{"formula": "CrB-type CaSi", "sg": "Cmcm, no. 63", "xc": "r²SCAN + SOC", "remark": "not checked against measurements", "SF, summed over both spins [Å⁻²]": 9.85, "vF (Fermi-surface average) [×10⁵ m/s]": 4.67, "g(EF), electronic density of states per atom at the Fermi level [states/(eV atom)]": 0.357}
{"formula": "pristine TiN(100)", "case": "C atom (bonded to 3 H and C; one of 2 alike) of intact adsorbed acetylacetone (enol), coverage 0.86 per nm²", "xc": "r²SCAN on r²SCAN+rVV10 geometries", "remark": "the hole is probably overscreened in this small cell", "final-state partial charge on C from Bader analysis, including the charge of the core hole [e]": -1.09, "screening electrons gained by the adsorbate with the core hole (Bader count, which overstates charge transfer)": 0.49}
{"formula": "CH3C(CH2)N adsorbed on Si-terminated NiSi2(111)", "xc": "optB88-vdW//rev-vdW-DF2", "remark": "the same calculation in rev-vdW-DF2 missed its lab check", "E_form (ref. CH4(g), NH3(g), H2(g)) [eV]": 2.43}
{"formula": "amorphous InGaZnO_x (In/Ga/Zn molar ratio 2/3/1)", "case": "O atom (bonded to 2 In and 1 Ga; 3.19 Å from the defect) at an O vacancy holding two H (charge +2; as one H on metal and a hydroxyl; the missing O was bonded to 1 In and 2 Ga; nearest metals Ga at 2.0 Å, In at 2.0 Å, Ga at 2.5 Å, Zn at 3.5 Å and Ga at 3.5 Å)", "xc": "DFT (r2SCAN)", "remark": "not checked against measurements; a learned potential made the glass; without the cell's charged background, about 0.2 eV higher per unit of positive charge; with the core hole its sign may differ", "initial-state O 1s core-level shift (CLS) from the mean O binding energy in the defect-free film [eV]": 0.06, "O 1s binding energy shift in the initial-state approximation, relative to the same atom without the defect [eV]": 0.06}
{"formula": "orthorhombic TiSi2", "sg": "Fddd, no. 70", "case": "free-standing 1.07 nm thick (001) film, with a the shortest axis and c the longest, 5 atomic layers, with 5.1 N atoms/nm² adsorbed in an ordered layer on the top face, 300 K, current along [100]", "xc": "RPBE on rescaled r²SCAN geometries", "remark": "not checked against measurements", "ballistic conductance per unit width G/W [G₀/nm]": 5.80, "ballistic Landauer conductance per cross-sectional area G/A [×10¹⁵ S/m²]": 0.418, "per-area ballistic conductance ratio (G/A)/(G/A)_bulk": 0.632, "fraction of bulk conductivity at the same constant scattering time": 0.355}
{"formula": "Ge-Si bond breaking by HF(aq) in SiGe modeled as a GeH(GeH3)2-SiH3 cluster", "case": "3 further explicit waters, etchant at 1 mol/L, direct path with no adduct", "xc": "ωB97M-V/SMD//B3LYP-D4", "remark": "this method missed its lab check; the change with temperature is unreliable; ωB97M-V's barriers for Ge and SiGe are far above those from measured etch rates", "overall free-energy barrier ΔG‡ (80 °C, largest climb from the reactants or any earlier minimum) [kJ mol⁻¹]": 207.4, "log10 of the per-bond transition state theory rate in s⁻¹ at 80 °C in 1 M etchant": -17.8}
{"formula": "B-Ta2O5", "sg": "C2/c, no. 15", "case": "tungsten-for-tantalum substitution", "xc": "DFT (r2SCAN)", "remark": "the spin is unsure", "unpaired-spin count for q = +1": 0.0, "unpaired-spin count for q = 0": 1, "unpaired-spin count for q = -1": 2, "unpaired-spin count for q = -2": 3, "unpaired-spin count for q = -3": 2, "μ_W in the PAW sphere at defect charge state q = 0 [μ_B]": 0.72}
{"formula": "beta-Si3N4", "sg": "P63/m", "case": "interstitial As, charge +2, 1 unpaired electron", "xc": "hybrid DFT (HSE06)", "remark": "rough, as an atom is too loosely held to be harmonic", "minimum principal value of the onsite force-constant tensor Φii of the arsenic atom [eV/Å²]": 1.9, "on-site force constant of As along the intermediate principal axis [eV/Å²]": 7.0, "on-site force constant of As along the stiffest direction [eV/Å²]": 7.0}